With r²SCAN+rVV10, we obtain for WCoPt₂(100) (space group No. 139) (3.8 Å film) (remark: doubtful: it includes the strain energy of another functional's geometry) a surface energy γ of 2.66 J/m^2.

With SevenNet-l3i5 (machine-learned potential), we obtain for BaAg2GeSe2S2 (space group Fmm2) an atomic volume of 26.2 A^3/atom.

With PET-MAD-S 1.6 (machine-learned potential), we obtain for SrCa₂Au (space group No. 62) (remark: without LO-TO splitting) a top zone-centre optical mode of 180 1/cm.

With DFT (r2SCAN), we obtain for ordered CdS₀.₂Te₀.₈ (space group No. 160) an a-axis length of 4.544 Å, a length of lattice vector c of 55.66 Å, a calculated density of 5.529 g/cm³, an average distance from each atom to its closest neighbor of 2.749 Å and a minimum nearest-neighbour distance of 2.548 Å.

Calculations on P substituting for Se (site 2 of 3) in Zn5S2Se3 (space group Cm) (1 in 9) with DFT (r2SCAN) yield an energy of substitution of 2.05 eV.

Calculations on a Mo atom occupying a Ta lattice site (Mo_Ta) (site 1 of 2) in 6R-tantalum disulfide (1 in 8) with rVV10 (remark: doubtful: the cells may differ in a second way, such as a distortion that only some of them made, so their differences needn't come from the stated change) yield an electronic density of states near the Fermi level (within about 0.4 eV) of 0.591 states/eV per atom.

With AM05, we obtain for Pd₅Al₂(001) (space group No. 15) (10.7 Å film) an electronic density of states near the Fermi level (within about 0.2 eV) of 0.422 states/eV per atom.

Calculations on Bi substituting for Al (6-fold site) in Al2SiO5 (space group Pnnm) (1 in 8) with r²SCAN0 yield a calculated largest gap near EF of 5.965 eV and a calculated occupied-unoccupied gap of 5.965 eV. As measured, undoped Al2SiO5 (andalusite, Pnnm) has a band gap of 9.2 eV (300 K, normal-incidence specular reflectance).

With DFT (r2SCAN), we obtain for the neutral Br vacancy (V_Br) (site 2 of 2) in PtBr₂I₂ (space group No. 2) (30-atom cell) a total spin moment ms of the cell of 1 Bohr magnetons and a maximum local spin moment of 0.364 Bohr magnetons.

With r²SCAN+D3(BJ)-ATM, we obtain for the (001) surface plane of lanthanum vanadate (LaVO₄) (space group No. 88) (14.8 Å film) an E_vac − E_VBM of 7.07 eV.

With PET-MAD-S 1.6 (machine-learned potential), we obtain for Ti₆Si₃N₂ (space group No. 12) a B0 of 143 GPa.

With rVV10, we obtain for an atomically thin sheet of VCdI₄ (space group No. 12) (2 layers) an energy of cleavage of 0.29 J/m^2.

Calculations on a P atom occupying a S lattice site (P_S) (site 6 of 8) in Ta₂WVS₈ (space group No. 156) (1 in 24) with rVV10 yield an electronic density of states near the Fermi level (within about 0.4 eV) of 0.540 states/eV per atom, a degree of spin polarisation around EF of -8.28 %, a total spin moment ms of the cell of 2.908 Bohr magnetons and a maximum local spin moment of 0.883 Bohr magnetons.

With HISS, we obtain for the (110) surface of RuPt8 (space group I4/mmm) (5.9 Å film) a calculated E_gap of 0.00 eV.

With HISS, we obtain for MgGa₂Te₄(101) (space group No. 121) (16.1 Å film) an electron affinity of 4.16 eV.

Calculations on Ti4Pt3NiGe4 (space group P-4m2) with DFT (r2SCAN) yield a formation energy per atom of -0.91 eV/atom.

Calculations on Mn substituting for Fe in Fe2Co3Pt4 (space group C2/m) (25% Mn) with hybrid DFT (HSE06) yield an electronic density of states near the Fermi level (within about 0.4 eV) of 0.330 states/eV per atom, a degree of spin polarisation around EF of -30.13 %, a total spin moment ms of the cell of 29.73 Bohr magnetons and a maximum local spin moment of 4.221 Bohr magnetons.

Calculations on Te substituting for Se (site 1 of 2) in a sheet of Ge4SSe3 (16.7% Te) with HSEsol yield a calculated largest gap near EF of 1.254 eV and a calculated occupied-unoccupied gap of 1.254 eV.

With DFT-PBEsol, we obtain for the neutral Sr vacancy (V_Sr) (site 2 of 2) in Sr₄RuGaO₈ (space group No. 65) (28-atom cell) (remark: not the ground state) a total spin moment ms of the cell of 4 Bohr magnetons and a maximum local spin moment of 1.096 Bohr magnetons.

Calculations on the (10-10) surface of Ca2MgAg3 (space group P-3m1) (13.0 Å film) with PET-OMAD-S (machine-learned potential) yield a surface energy γ of 0.74 J/m^2.

With DFT-PBEsol, we obtain for IrRh2Co4Ni (space group I4/mmm) an electronic density of states near the Fermi level (within about 0.4 eV) of 1.420 states/eV per atom, a degree of spin polarisation around EF of -19.06 %, a maximum local spin moment of 1.397 Bohr magnetons and an energy of mixing ΔE_mix (reference states: IrRh₂Ni₅ and IrRh₂Co₅, both in space group I4/mmm) of -5.495 meV/atom.

With DFT (r2SCAN), we obtain for Sr3CaAu2Zn6 (space group Pm) (remark: doubtful: the cell and its end members may not have kept one structure) an energy of mixing ΔE_mix (reference states: Ca₂AuZn₃ and Sr₂AuZn₃, both in space group Cm) of 14.66 meV/atom.

Calculations on the (010) surface of Ga2Ti2O7 (space group P21/c) (9.8 Å film) with DFT (r2SCAN) yield a surface energy γ of 0.99 J/m^2.

Calculations on a Sb atom occupying a P lattice site (Sb_P) in Na₂BaMgP₂O₈ (space group No. 147) (25% Sb) with DD-RSH-CAM yield a calculated largest gap near EF of 7.769 eV and a calculated occupied-unoccupied gap of 7.769 eV.